Calculated properties

Task: estimate the LDA result for hexagonal InGaO2 (space group P-6m2) (remark: doubtful).
Answer: DOS near EF (about ±0.2 eV) 0.094 states/eV per atom

Task: estimate the rev-vdW-DF2 result for TaSnSe4 (space group P2/m).
Answer: DOS near EF (about ±0.2 eV) 0.446 states/eV per atom, polycrystalline shear modulus in the Voigt-Reuss-Hill approximation 19.22 GPa and Hill-averaged Young's modulus 48.26 GPa

Q: What does r2SCAN give for high-temperature tetragonal La2CuO4 (+2% [001] uniaxial strain, lateral dimensions fixed)?
A: The DOS near EF (about ±0.2 eV) is 0.139 states/eV per atom, the total energy per atom referenced to zero strain is 4.148 meV atom⁻¹ and the σ_uniaxial (tensile > 0) is 5.208 GPa.

Q: What does rev-vdW-DF2 give for rhombohedral ReCl6 (space group R-3) ([0001] axis strained uniaxially by -1%)?
A: The DOS near EF (about ±0.2 eV) is 0.623 states/eV per atom, the degree of spin polarisation around EF is 69.01 %, the maximum local spin moment is 0.772 μB, the total energy per atom referenced to zero strain is 0.428 meV atom⁻¹ and the σ_uniaxial (tensile > 0) is -0.387 GPa.